CrWPt₆ in P6̄m2, No. 187 was studied in DFT-PBEsol, where its average volume per atom equals 15 A^3/atom.